First-principles data

We ran PBEsol on an ordered alloy with vanadium at a site fraction x = 1/16 on the tungsten sublattice of W (wolfram) in Im-3m (neutral W15V supercell, space group Pm-3m, uniaxial tension along [100], transverse stresses relaxed) and found that its tensile Cauchy stress σ at a strain of 1% is 4.15 GPa, its tensile Cauchy stress σ at a strain of 2.5% is 9.96 GPa, its tensile Cauchy stress σ at a strain of 5% is 18.2 GPa, its tensile Cauchy stress σ at a strain of 7.5% is 24.5 GPa, its tensile Cauchy stress σ at a strain of 10% is 28.4 GPa and its tensile Cauchy stress σ at a strain of 12.5% is 29.9 GPa. When the aqueous cleavage of the Si-Ge bond of Si(GeH3)3-GeH3 (a cluster model of SiGe) by HF with H3O⁺ (3 further explicit waters, etchant at 1 mol/L, its parts already together, direct path with no adduct) is calculated with LC-ωPBE-D3(BJ)/SMD//B3LYP-D4 (remark: this method missed its lab check; the change with temperature is unreliable; ωB97M-V's barriers for Ge and SiGe are far above those from measured etch rates), the decadic logarithm of the Eyring–Polanyi rate per bond in s⁻¹ at 80 °C with the pre-formed etchant complex at 1 mol dm⁻³ is -12.7. When the Ag–S complex (Ag_{Zn}–S_{O}) in wurtzite zinc(II) oxide in P63mc (most favourable atomic arrangement for each defect charge) is calculated with r2SCAN (remark: not checked against measurements), the P_min (q = +3, E_F at VBM), lowest principal value of the elastic dipole tensor P_ij (P > 0 for expansion) is 21.9 eV, the P_2 (principal elastic dipole components ordered P_1 ≤ P_2 ≤ P_3, positive = expansive), q = +3, E_F = E_VBM is 27.6 eV and the largest principal elastic dipole component, q = +3, Fermi level referenced to and set at the VBM (positive sign for lattice dilation) is 31.7 eV. We ran ωB97M-V//ωB97X-D3(BJ) on the gas-phase adduct of ScBr3 with Si2Cl6 preceding the silylation step that forms Sc(SiCl3)Br2 and SiBrCl3 (calculated as a singlet) (remark: not checked against measurements) and found that its 298 K enthalpy referenced to the isolated reactants is -57.8 kJ mol⁻¹. When a Ga atom (bonded to 5 O; to 6 O without the defect; 2.59 Å from the defect) at interstitial H (charge -1; as a hydroxyl; nearest metals Ga at 2.4 Å, Ga at 2.6 Å, Zn at 2.6 Å, Zn at 2.8 Å and Zn at 3.0 Å) in a-GaZnO (Ga:Zn = 1:2) is calculated with HSE06 on r2SCAN geometries (remark: such values missed their lab check; a learned potential made the glass; metals trap two of the electrons, and in HSE06 such forms are almost never as stable as charge +1), the gallium-71 quadrupolar coupling C_Q is 12.8 MHz. When I(ads) on Rh(111) predosed with I to 5.0 atoms per nm² (supercell area of 1.01 nm²) is calculated with RPBE//rev-vdW-DF2 (remark: the same calculation in rev-vdW-DF2 missed its lab check on clean surfaces), the adsorption energy, with more negative values meaning stronger binding is -1.43 eV and the coverage-induced change in adsorption energy from the clean surface (positive if weaker) is 1.21 eV. When an O atom (bonded to 3 Ga; 2.52 Å from the defect) at an O vacancy with one H 4.4 Å away (charge +1; as H on metal; the missing O was bonded to 2 Ga and 1 Zn; the metals nearest to the vacant site are Ga at 1.8 Å, Ga at 2.0 Å, Zn at 2.7 Å, Zn at 2.9 Å and Zn at 3.2 Å) in InGaZnO4 quenched into the amorphous state at 3 K ps⁻¹ is calculated with r2SCAN (remark: not checked against measurements; a learned potential made the glass; without the cell's charged background, about 0.2 eV higher per unit of positive charge; with the core hole its sign may differ), the O 1s binding energy shift without final-state effects, relative to the O average in the defect-free film is 0.26 eV and the defect-induced initial-state shift in the O 1s binding energy of the same atom is -0.09 eV. We ran rev-vdW-DF2 on the decomposition of surface-bound N2H4 to surface-bound NH2NH and H on Ru(0001) with 9.8 coadsorbed CO per nm² (supercell area of 1.02 nm²) (remark: not checked against measurements) and found that its reaction energy with each species adsorbed separately is -0.48 eV. We ran HSE06 on Ce on the Hf site in ordered Hf0.5Zr0.5O2 in P-1 (alloy with an ordered atomic arrangement) (remark: not checked against measurements) and found that its photoluminescence linewidth at 300 K for recombination of a valence-band hole with the defect in charge state -1 is 0.69 eV. We ran r2SCAN+rVV10 on rescaled rev-vdW-DF2 geometries on atomic B on the Mo(111) surface (1.9 B atoms/nm², most stable site) (remark: the same calculation in rev-vdW-DF2 missed its lab check on pure metals) and found that its adsorption energy for BH3(g) + * → B* + 3/2 H2(g) (negative if exothermic) is -1.22 eV. When an O atom (bonded to 1 In, 1 Ga and 1 Zn; to 1 In, 1 Ga and 2 Zn without the defect; 2.56 Å from the defect) at an O vacancy with one H 2.5 Å away (charge -1; as H on metal; the missing O was bonded to 2 In, 1 Ga and 1 Zn; the metals nearest to the vacant site are In at 1.8 Å, In at 1.9 Å, Ga at 2.3 Å, Zn at 2.5 Å and Zn at 3.7 Å) in amorphous In-Ga-Zn oxide (In:Ga:Zn = 1:3:2) is calculated with r2SCAN (remark: not checked against measurements; a learned potential made the glass; metals trap two of the electrons, and in HSE06 such forms are almost never as stable as charge +1; without the cell's charged background, about 0.2 eV higher per unit of positive charge; with the core hole its sign may differ), the O 1s binding energy shift without final-state effects, relative to the O average in the defect-free film is -0.30 eV and the defect-induced initial-state shift in the O 1s binding energy of the same atom is 0.23 eV. We ran r2SCAN+rVV10 on a free-standing Hf0.5Zr0.5O2 slab (parent phase: polar orthorhombic Pca21, orientation: (001), cation layers: 6) (polar along c, Hf and Zr alternating plane by plane, 1×2 supercell, 2 OH⁻ added to the positive end and 2 H⁺ added to the negative end of the polarization, 1 Be replacing Hf and 1 missing O per 53 Å² cell, dopants placed in the middle layers) (remark: not checked against measurements; the doped film is only metastable) and found that its mean change on doping in the bond vectors of cation layer 1, counted from the polarization's positive face is 0.62 angstrom, its mean change on doping in the bond vectors of cation layer 2, counted from the polarization's positive face is 0.68 angstrom, its mean change on doping in the bond vectors of cation layer 3, counted from the polarization's positive face is 0.52 angstrom, its mean change on doping in the bond vectors of cation layer 4, counted from the polarization's positive face is 0.11 angstrom, its mean change on doping in the bond vectors of cation layer 5, counted from the polarization's positive face is 0.04 angstrom and its mean change on doping in the bond vectors of cation layer 6, counted from the polarization's positive face is 0.01 angstrom. We ran PBEsol on the band of the bend of NH bonded to two Si (mixed with the antisymmetric Si-N stretch of NH bonded to two Si; 5 modes per cell) at the reacting site after the step N-H* + HfCl4 → N-HfCl3* + HCl on (10-10) surface of β-Si3N4 bearing 4.5 NH2 and 4.5 NH per square nanometer (1.3 nm² surface cell) (remark: such values missed their lab check in r2SCAN+rVV10; the product may have lower forms) and found that its intensity-weighted average harmonic wavenumber is 1133 cm-1. When polar orthorhombic (Pca21) Hf0.5Zr0.5O2 with Ba on 3.12% of the cation sites and compensating vacancies on 1.56% of the O sites ((001) film at -2% biaxial strain, one quasi-random Zr16Hf15BaO63 cell, uniform polarization reversal with oxygen crossing the cation planes, through Pbcm) is calculated with r2SCAN+rVV10 (remark: this method missed its lab check; real films switch at far lower fields), the intrinsic coercive field from max. dE/dP along the path, forward switching is 17.6 MV/cm and the ideal coercive field from the steepest point of the switching energy profile, backward is 19.5 MV/cm. We ran r2SCAN on a free-standing 0.65 nm diameter [110] nanowire of Pt2Si in I4/mmm (12 atoms per repeat, as Pt8Si4, 300 K, current along the wire, by projection on atomic spheres) (remark: partly reconstructed from the ideal cut; gapped, so only thermal carriers conduct and the value is very unsure) and found that its fraction of the ballistic conductance carried by undercoordinated atoms is 97.0 %. We ran r2SCAN molecular dynamics on the recoil ejection of Cl from the surface of chlorinated monoclinic HfO2(-111), with 2.3 terminal Cl and 6.9 bridging Cl per nm² (kick 50° from the outward normal at a random open azimuth to the Cl atom, which has 1 Cl-Hf bond to the surface and is outermost, 1.31 nm² cell at 0 K, one trajectory after a recoil of 9.236 eV) and found that its restoring force F acting on the recoiling Cl atom at 11.64 fs is 1.73 eV/Å, its restoring force F acting on the recoiling Cl atom at 25.7 fs is 1.13 eV/Å, its restoring force F acting on the recoiling Cl atom at 39.38 fs is 0.83 eV/Å, its restoring force F acting on the recoiling Cl atom at 55.43 fs is 0.70 eV/Å, its restoring force F acting on the recoiling Cl atom at 73.83 fs is 0.52 eV/Å and its restoring force F acting on the recoiling Cl atom at 94.5 fs is 0.26 eV/Å. When the etch step (*Si)Si(OH)3 + H2O2(g) → *Si(OH) + Si(OH)4(g) (H2O2 breaking the last Si-Si back bond; once the site has reacted with 2 H2O) on (110) surface of silicon with every outermost atom terminated by a single hydrogen atom (cell area 1.25 nm²) is calculated with transition-state theory on HSE06-D3(BJ)//r2SCAN+rVV10 (remark: r2SCAN+rVV10 missed its lab check on barriers; a lower path may exist), the log10 reaction rate (s⁻¹ per free site, from gas, 1 Torr, 25 °C) is -12.9, the log10 reaction rate (s⁻¹ per free site, from gas, 1 Torr, 250 °C) is -7.0, the log10 reaction rate (s⁻¹ per free site, from gas, 1 Torr, 600 °C) is -3.7, the log10 of the elementary-step rate constant in s⁻¹ from the adsorbed state at T = 25 °C is -9.7, the log10 of the elementary-step rate constant in s⁻¹ from the adsorbed state at T = 250 °C is -0.6 and the log10 of the elementary-step rate constant in s⁻¹ from the adsorbed state at T = 600 °C is 4.2. When an O atom (bonded to 1 Ga and 3 Zn; 2.92 Å from the defect) at interstitial H (charge -1; as H on metal; nearest metals Zn at 1.6 Å, Ga at 1.8 Å, Zn at 2.9 Å, Ga at 3.0 Å and Ga at 3.3 Å) in amorphous In-Ga-Zn-O (In:Ga:Zn = 1:1:2) is calculated with LAK on r2SCAN geometries (remark: such values missed their lab check; a learned potential made the glass; usually not the lowest form at this charge; includes a lasting rearrangement of the glass), the NQCC C_Q for ¹⁷O is -2.06 MHz. When Tc on the Zr site in monoclinic zirconium oxide in P21/c (charge 0, spin 3/2, about C1 symmetry, nucleus: Zr with 7 O at 2.05 to 2.26 Å, 3.19 Å from the atom with the most spin) is calculated with DD-PBE0 on HSE06 geometries, the integrated spin magnetization in the atom's Voronoi volume is 0.003 electrons. When the 36 Zn atoms in amorphous In-Ga-Zn-O (In:Ga:Zn = 2:1:3) (no defects, quench #6) is calculated with r2SCAN (remark: not checked against measurements; a learned potential made the glass), the atom-to-atom spread (1σ) of the initial-state Zn 1s shift is 0.30 eV, the lowest initial-state Zn 1s core-level shift (CLS) with respect to the mean binding energy is -0.57 eV and the maximum initial-state Zn 1s binding-energy shift relative to the mean over these atoms is 0.59 eV. When the S–Zr complex (S_{N}–Zr_{Al}) in w-aluminium nitride (charge +1, spin 1/2, about Cs symmetry, nucleus: N with 4 Al at 1.96 to 1.98 Å and 1 Zr at 2.42 Å, 2.42 Å from the atom with the most spin) is calculated with HSE06, the nitrogen-14 hyperfine interaction tensor eigenvalue closest to zero is 1.25 MHz, the intermediate-magnitude principal value of the ¹⁴N hyperfine tensor is -2.23 MHz, the ¹⁴N HFC tensor principal value of greatest magnitude is -2.28 MHz and the core-polarization correction to the ¹⁴N Fermi-contact hyperfine coupling is -0.54 MHz. We ran transition-state theory with Eckart tunneling on PBE0-D3(BJ)//ωB97X-D3(BJ) on TaBr5 + PH3 → Ta(PH2)Br4 + HBr (gas-phase protonolysis) (remark: the same calculation in ωB97M-V missed its lab check on rates) and found that its log₁₀[k_∞(100 °C)/(cm³ molec⁻¹ s⁻¹)] is -23.9, its log₁₀[k_∞(200 °C)/(cm³ molec⁻¹ s⁻¹)] is -21.7, its log₁₀[k_∞(300 °C)/(cm³ molec⁻¹ s⁻¹)] is -20.2 and its log₁₀[k_∞(400 °C)/(cm³ molec⁻¹ s⁻¹)] is -19.2. When gaseous GaOI (name: iodooxogallium) is calculated with G0W0@ωB97X-D3(BJ)//ωB97X-D3(BJ) (remark: not checked against measurements), the E_B of occupied level 8 (numbered from the HOMO, degenerate levels grouped) is 28.8 eV. We ran PBEsol on r2SCAN geometries on Cr on the Ti site in AlTi2C in P63/mmc (remark: not checked against measurements) and found that its dissolution energy of Cr with elemental bulk Cr and Ti as reference states is 1.18 eV.